Compound	Symmetry	Case	Functional	Result
cubic cesium copper rhodium fluoride (Cs₂CuRhF₆)	Fm3̄m, No. 225	-	r²SCAN	onset of strong absorption (10 per μm) 1.078 eV; reflectance at 589 nm 59.41 %; refractive index at 589 nm 0.342
orthorhombic ScCa₃NSb₂	Immm, No. 71	uniaxial strain ∥ [010]: +1%	GGA-PBEsol	density of states within about 0.2 eV of the Fermi level 0.040 states/eV per atom; energy relative to the unstrained cell 0.862 meV/atom; uniaxial stress, positive in tension 1.220 GPa